DFT results

| Crystal | Symmetry | Theory | Remark | Near-Fermi-level density of states (DOS, window half-width ≈ 0.2 eV) [states/eV per atom] |
|---|---|---|---|---|
| HfZrTiSe6 | P3m1 | r2SCAN meta-GGA | doubtful | 0.380 |